First-principles data

Calculations on solid Zr(C8H14NO2)2(OiPr)2 (C8H14NO2 has SMILES CCN(CC)C(=O)C=C(C)[O-]) (molecular crystal in the P21/c structure, primitive cell of 4 formula units) with PBE0-D4//rev-vdW-DF2 (remark: the same calculation in rev-vdW-DF2 missed its lab check on differences between like compounds) yield a static sublimation energy without vibrational contributions of 148.9 kJ mol⁻¹, a sublimation enthalpy at 298 K, estimated as the static lattice energy magnitude minus 2RT of 143.9 kJ mol⁻¹ and a D4 London dispersion contribution to the sublimation energy (no vibrations) of 155.6 kJ mol⁻¹. Calculations on In at the Sn site of monolayer SnSe in its puckered, phosphorene-type phase (free-standing) with HSE06 hybrid DFT (remark: such sites, shapes and spins missed their lab check) yield a N_↑ − N_↓ (q = +1) of 0.0 μB, a shortest In–Se bond length, charge state +1 of 2.60 Å, a Bader (QTAIM) charge of the In atom, q = +1 of 1.15 e, a N_↑ − N_↓ (q = 0) of 1 μB, a shortest In–Se bond length, charge state 0 of 2.69 Å and a Bader (QTAIM) charge of the In atom, q = 0 of 0.86 e. Calculations on Ta(HI)(NH)I2 adsorbed on the N-terminated (10-11) surface of ε-TaN with optB88-vdW//rev-vdW-DF2 (remark: the same calculation in rev-vdW-DF2 missed its lab check; some starts fell apart, so it may be short-lived) yield a ΔE_form (ref. Ta(s), HI(g), NH3(g), H2(g)) of -6.28 eV. With r²SCAN + a Boltzmann size-effect model, we obtain for YPd2Si2 [I4/mmm] ((110) top surface, current in that plane and perpendicular to [1-11], single crystal with fully diffuse surfaces) (remark: not checked against measurements; its bulk resistivity comes from a calculation that missed its lab check) a thin-film resistivity at 295 K and 5 nm thickness of 27.8 μΩ-cm, a thin-film resistivity at 295 K and 10 nm thickness of 22.7 μΩ-cm and a thin-film resistivity at 295 K and 20 nm thickness of 20.0 μΩ-cm.